Calculated properties

Calculations on a neutral Cd monovacancy (V_{Cd}) (site 6 of 6) in Cd6S2Se3Te (P3m1) (supercell size: 48 atoms) with r2SCAN yield an average outward breathing displacement of the defect's nearest neighbours of -0.113 Å and a maximum atomic displacement in the host lattice of 0.363 Å.

With optB88-vdW, we obtain for the (111) surface of IrRh3 (Pm-3m) (6.6 Å film) a density of states within about 0.2 eV of the Fermi energy of 1.636 states/eV per atom.

Calculations on Ti8MoSi3C3 (P1) (pair in the close arrangement) with r2SCAN yield a shortest Mo–Mo distance of 3.013 Å.

Calculations on Pt substituting for Au (site 2 of 2) in Au3O4 (P21/c) (1 in 12) with MACE-MPA-0 (machine-learned potential) yield an energy of substitution of -0.68 eV.

With PBEsol, we obtain for Ti4SnTe8 (001) (F-43m) (thickness t = 5.6 Å) an electron affinity (EA) of 4.65 eV.

Calculations on Ba2UMnO6 (Fm-3m) with LDA+U yield a largest local spin magnetic moment μ_spin of 4.463 μ_B.

Calculations on NiCo2Ge2 (P-6m2) with r²SCAN+rVV10 (remark: not the ground state) yield a density of states within about 0.2 eV of the Fermi energy of 0.571 states/eV per atom, a near-E_F spin polarization of -32.91 % and a largest local spin magnetic moment μ_spin of 1.330 μ_B.

With r2SCAN, we obtain for Y2ScIn3Se6 (010) (C2/m) (thickness t = 12.0 Å) a surface energy σ of 0.64 J/m2.